Formula	Symmetry	Case	Method	Remark	Result
gaseous WI3	-	name: tungsten triiodide	ωB97M-V//ωB97X-D3(BJ)	-	W 5d contribution to the orbital from which the electron is removed in vertical ionisation 67 %; I 5p contribution to the orbital from which the electron is removed in vertical ionisation 31 %; r_rms of the orbital vacated on vertical ionisation 1.9 angstrom
quartz (SiO2)	No. 154	point defect N(i), net magnetization 1 μB (q = 0), 0 μB (q = -1)	hybrid DFT (HSE06)	such energies were too low in their lab check	vertical luminescence energy for conduction-band electron capture, initial defect charge 0 0.88 eV; optical ionization energy (vertical) for electron detrapping from charge -1 5.45 eV; classical (Franck-Condon) emission energy for radiative hole capture at charge -1 2.37 eV; vertical absorption energy for exciting a valence band electron to the defect at charge 0 6.94 eV
Hf–N bond cleavage in Hf(OH)3-NH2 (a cluster model of an oxidized hafnium nitride surface) by HF2⁻ in aqueous solution	-	explicit solvation by 3 further H2O, 1 mol dm⁻³ etchant, mechanism in which the metal first coordinates the new ligand	LC-ωPBE-D3(BJ)/SMD//B3LYP-D4	this method missed its lab check; the change with temperature is unreliable; the metal has fewer neighbors than in many solids, so may react far more easily than its film; the metal may hold too few waters; ωB97M-V's barriers on metals are below measured ones	base-10 logarithm of the per-bond Eyring rate in s⁻¹ at 80 °C and an etchant concentration of 1 mol L⁻¹ 4.5
trigonal Ta2N	No. 164	randomly distributed Si_Ta substitutional defects, Ta-site fraction 9%, overall site fraction 6.1/100	LDA on PBEsol geometries	many defects may have changed form on relaxing; a cell changed shape, which a film might not allow	N(E_F) 0.41 states/(eV atom)
gas-phase dissociative electron attachment e⁻ + Ru(acac)3 → Ru(acac)2⁻ + acac	-	acac: acetylacetonato	r²SCAN-D4//ωB97X-D3(BJ)	not checked against measurements	thermochemical reaction threshold ΔE(0 K) 2.25 eV
amorphous InGaZnO4 with a low mass density of 5.24 g cm⁻³	-	12 O atoms (those within 4 Å of the defect) at an O vacancy holding one H (charge -1; as H on metal; the missing O was bonded to 1 In and 2 Zn; nearest metals Zn at 1.9 Å, In at 2.4 Å, Zn at 2.8 Å, Ga at 3.2 Å and Ga at 3.4 Å)	DFT (r2SCAN)	not checked against measurements; a learned potential made the glass; metals trap two of the electrons, and in HSE06 such forms are almost never as stable as charge +1; without the cell's charged background, about 0.2 eV higher per unit of positive charge	mean initial-state ΔE_B(O 1s) relative to the same atoms with no defect 0.10 eV
dissociation of gaseous SiF2(NCO) into SiF2 and NCO	-	-	CCSD(T)//ωB97X-D3(BJ)	not checked against measurements	bond dissociation energy (BDE) at 0 K 2.96 eV
tetragonal LuRu2Si2	No. 139	r2SCAN-relaxed structure	DFT (r2SCAN)	-	specific Sharvin conductance, (001) plane 0.667 ×10¹⁵ S/m²; specific Sharvin conductance, (100) plane 0.531 ×10¹⁵ S/m²; specific Sharvin conductance, (110) plane 0.499 ×10¹⁵ S/m²; specific Sharvin conductance, (101) plane 0.558 ×10¹⁵ S/m²; specific Sharvin conductance, (111) plane 0.505 ×10¹⁵ S/m²
gaseous Mo(OH)4	-	-	PBE0-D3(BJ)	-	dipole moment μ 2.31 D; E(HOMO) -5.82 eV; theoretical HOMO–LUMO gap 4.33 eV; zero-point vibrational energy 139.0 kJ/mol; standard molar entropy at 298 K 383 J/(mol K); calculated harmonic wavenumber of the strongest IR absorption band 690 cm^-1
free-standing (100) slab of nonpolar orthorhombic (Pbcn) HfO2 with 6 cation layers	-	indexed in a 4.9 × 5.7 × 5.2 Å basis, double-sided H2O adsorption, 2 per side per 30 Å² cell	PBEsol on r²SCAN+rVV10 geometries	not checked against measurements	total energy referenced to the bulk monoclinic (P21/c) crystal and isolated H2O molecules at T = 0 K 95.3 meV per cation; polymorph energy of the bulk from which the slab was cut, measured from the monoclinic (P21/c) bulk 133.1 meV per cation
tetragonal NbAs	No. 109	suspended (001)-oriented film, 1.18 nm in thickness,, thickness: 8 atomic layers, termination: asymmetric (Nb on top), adsorbate: H (ordered, top side only), coverage: 8.3 atoms/nm²	RPBE on rescaled r²SCAN geometries	not checked against measurements	energy of adsorption per hydrogen atom from 1/2 H2, negative when bound, neglecting zero-point vibrations -0.58 eV
amorphous In-Ga-Zn oxide (In:Ga:Zn = 3:1:2)	-	Zn atom (bonded to 5 O; 3.45 Å from the defect) at interstitial H (charge -1; as H on metal; nearest metals In at 1.8 Å, Ga at 2.2 Å, Zn at 2.3 Å, In at 3.1 Å and In at 3.3 Å)	HSE06 on r²SCAN geometries	such values missed their lab check; a learned potential made the glass; usually not the lowest form at this charge	⁶⁷Zn quadrupole coupling C_Q (eQV_zz/h) -20.1 MHz
Co substituting for Si at the Σ3 (112)[1-10] symmetric tilt grain boundary in fluorite CoSi2	-	0.96 solute atoms per nm²	PBEsol + Landauer transport	the same calculation in r2SCAN missed its lab check on pure metals' clean boundaries; what a magnetic solute adds depends strongly on the functional; the functionals differ on the solute's moment; may not be converged	solute contribution to the specific grain boundary resistance 0.040 fΩ m²; AR 1.64 fΩ m²; electron reflection coefficient R (mean) 57.3 %; Landauer conductance per unit cross-sectional area 0.3490 ×10¹⁵ S/m²
the gas-phase dissociation BMe2(OMe) → BMe(OMe) + CH3	-	-	CCSD(T)//ωB97X-D3(BJ)	not checked against measurements	bond dissociation energy (BDE) at 0 K 4.35 eV
amorphous In-Ga-Zn oxide (In:Ga:Zn = 1:1:2)	-	Ga atom (bonded to 4 O; 3.53 Å from the defect) at an O vacancy holding one H (charge +1; as H on metal; the missing O was bonded to 1 In, 1 Ga and 2 Zn; nearest metals In at 2.0 Å, Zn at 2.3 Å, Zn at 2.4 Å, Ga at 2.7 Å and Zn at 3.5 Å)	DFT (r2SCAN)	such values missed their lab check; a learned potential made the glass; includes a lasting rearrangement of the glass	⁷¹Ga quadrupole coupling C_Q (eQV_zz/h) 26.2 MHz; asymmetry η_Q of the quadrupole coupling tensor 0.29
gaseous CHBrI	-	name: bromoiodomethyl radical	binary-encounter-Bethe (BEB) theory on Hartree-Fock orbitals with an ωB97M-V threshold	not checked against measurements	total electron-impact ionization cross section Q_ion(10 eV) 0.260 Å²; total electron-impact ionization cross section Q_ion(12 eV) 1.04 Å²; total electron-impact ionization cross section Q_ion(15 eV) 2.85 Å²; total electron-impact ionization cross section Q_ion(20 eV) 5.64 Å²; total electron-impact ionization cross section Q_ion(30 eV) 8.94 Å²; total electron-impact ionization cross section Q_ion(50 eV) 11.1 Å²
amorphous TiO2 with 4.1 OH per nm²	-	reaction MoCl5 → MoCl4* + Cl* at a full inhibitor layer of ethanol (bound by EtOH + OH* → C2H5O* + H2O; 4.1 per nm²), less one molecule per cell,, 1.46 nm² cell	HSE06-D3(BJ)//r²SCAN+rVV10	not checked against measurements; one patch of a glass that a learned potential made	E(adsorbed products) − E(separated reactants) -2.23 eV
TiN(111) + 1 ML O (next-layer N sites) + 1/3 ML H (on O)	-	H2 adsorbed, 0.93 nm² supercell	r²SCAN+rVV10	-	adsorption-induced change in cell dipole moment, positive with the positive end outward -0.01 e Å; work-function shift on adsorption 0.02 eV; vibrational zero-point term in the adsorption energy 0.06 eV; adsorption entropy from harmonic vibrational frequencies at 250 °C and 1 bar -71 J/(mol K)
LaAlO3 perovskite	-	epitaxial (111) film, -2% in-plane biaxial strain, C2/m symmetry	r²SCAN+rVV10	not checked against measurements; its symmetry isn't settled	O-projected weight of the valence band edge 0.95; normalized projection of the CBM onto La atoms 0.88; normalized projection of the CBM onto O atoms 0.12
monoclinic YAl3N4	No. 8	point defect Zn(Y), atomically ordered alloy	DFT (r2SCAN)	-	N_unpaired (q = +1) 0.0; N_unpaired (q = 0) 1; N_unpaired (q = -1) 0.0; m_loc(Zn), q = 0, PAW-sphere projection 0.03 μB
4H-SiC	P63mc	Sc on Si's site, 4H polytype, quasi-cubic (k) Si site, charge -1, no free-carrier scattering, 1e20 defects/cm³, averaged over directions	r²SCAN + T-matrix and Boltzmann transport	this method missed its lab check on dopants that give free carriers; the defect's scattering is probably a little low	lattice thermal conductivity suppression (1 − κ_L/κ_L,0) at 300 K 50 %; additional thermal resistivity at 300 K 2.3 m K/kW
polar o-HfO2 with 6.25% of the cations replaced by Nd and 1.56% of the O sites left vacant as compensation	-	(001) film, -2% biaxial strain, one Hf30Nd2O63 SQS	r²SCAN+rVV10	-	average effective coordination number of Nd 6.4; average first-shell bond length of Nd 2.331 angstrom; average effective coordination number of Hf 6.7; average first-shell bond length of Hf 2.114 angstrom; average effective coordination number of O 3.4; average first-shell bond length of O 2.118 angstrom
H2/W(110) adsorption system	-	-	detailed balance with unit sticking on RPBE//rev-vdW-DF2	the same calculation in rev-vdW-DF2 missed its lab check on binding energies	log10 k_des (s⁻¹) at 200 °C 12.3; log10 k_des (s⁻¹) at 300 °C 12.6; log10 k_des (s⁻¹) at 400 °C 12.8
non-crystalline In–Ga–Zn oxide with [In]:[Ga]:[Zn] = 2:2:1	-	In atom (neighbours O at 2.10, 2.12, 2.13 and 2.19 Å; H at 1.81 Å; nearest metal Zn at 3.11 Å; 1.81 Å from the defect) at interstitial H (charge -1; as H on metal; nearest metals In at 1.8 Å, Ga at 1.9 Å, Zn at 3.3 Å, In at 3.4 Å and In at 3.4 Å)	r²SCAN ΔSCF	not checked against measurements; a learned potential made the glass; usually not the lowest form at this charge; includes a lasting rearrangement of the glass; without the cell's charged background, about 0.2 eV higher per unit of positive charge	indium 3d core-level binding energy minus its mean value in the film without defects -0.14 eV